First-principles data

| Crystal | Space group | Method | Bulk modulus [GPa] | observed |
|---|---|---|---|---|
| Kr | R-3m | r2SCAN+D3(BJ) | 3 | Kr (fcc, Fm-3m): bulk modulus 3.5 GPa (0 K, adiabatic) |